Formula; System; Theory; Remark; LTC at 300 K with the defect modelled solely by changes in interatomic force constants [W/(m·K)]
4H-silicon carbide; rhodium substituting for carbon (RhC), 4H phase, carbon k position, q = +1, 1×10²⁶ defects/m³, orientation-averaged, no scattering by free electrons or holes; PBEsol (partly with r2SCAN force constants) + T-matrix and Boltzmann transport; "the same calculation in r2SCAN missed its lab check on dopants that give free carriers; the defect's scattering is probably a little low; from a small supercell, whose images affect the defect strongly"; 198